anatase phase of GeO2, equilibrium I41/amd lattice, parent anatase cell axes ordered so that a ≤ b
functional: PBEsol on r2SCAN+rVV10 geometries
remark: not checked against measurements
mean Born effective charge of Ge along a: 4.23 e
mean Born effective charge of Ge along b: 4.23 e
mean Born effective charge of Ge along c: 3.95 e
mean Born effective charge of O along a: -2.12 e
mean Born effective charge of O along b: -2.12 e
mean Born effective charge of O along c: -1.98 e

rutile TiO2 with 7 Ge for Ti in 8 formula units, one quasi-random cell, stress-free, space group Immm, the ideal rutile cell's axes a ≤ b
functional: PBEsol on r2SCAN+rVV10 geometries
remark: not checked against measurements
mean Born effective charge of Ge along a: 4.22 e
mean Born effective charge of Ge along b: 4.22 e
mean Born effective charge of Ge along c: 4.56 e
mean Born effective charge of Ti along a: 5.39 e
mean Born effective charge of Ti along b: 5.39 e
mean Born effective charge of Ti along c: 6.28 e

TiO2 (anatase, 8 f.u. cell, 4 Ge in place of Ti), single quasirandom supercell with P2221 symmetry at zero stress, a ≤ b along the ideal anatase axes
functional: PBEsol on r2SCAN+rVV10 geometries
remark: not checked against measurements
mean Born effective charge of Ge along a: 4.58 e
mean Born effective charge of Ge along b: 4.58 e
mean Born effective charge of Ge along c: 4.50 e
mean Born effective charge of Ti along a: 5.74 e
mean Born effective charge of Ti along b: 5.74 e
mean Born effective charge of Ti along c: 4.99 e